DFT-HSE06 run on Sr₈IrRu₃ (Pm3̄m) (remark: doubtful: the cell and its end members may not have kept one structure) finished: energy of mixing from Sr2Ir and Sr2Ru in the Fm-3m structure = -12.99 meV/atom